- orthorhombic BaYCuTe3 (space group Cmcm), zinc substituting for copper, 16.7% Zn-doped: r2SCAN unit-cell edge length a 4.429 Å, unit-cell edge length b 15.01 Å, c-axis length 11.45 Å, average bond length at the dopant site (4 nearest neighbors) 2.668 Å, atomic volume change ΔΩ/Ω0 0.497 %
- orthorhombic SrScAgTe2Se (space group Cmc2_1): PBEsol E_onset (α = 10 μm⁻¹) 1.585 eV, 589 nm reflectivity 39.73 %, index of refraction n for 589 nm light 3.892, optical constant k at λ = 589 nm 1.378, index of refraction n for 193 nm light 1.534, optical constant k at λ = 193 nm 2.048